DFT results

We ran GGA-PBE on a (110)-oriented surface of AgSe (F-43m, #216) (d_slab = 8.3 Å) (remark: doubtful: it includes the strain energy of another functional's geometry) and found that its surface energy is 0.25 J m-2.

When a (001)-oriented surface of orthorhombic barium dihydride (d_slab = 11.6 Å) is calculated with GGA-PBE (remark: doubtful: it includes the strain energy of another functional's geometry), the surface energy is 0.44 J m-2.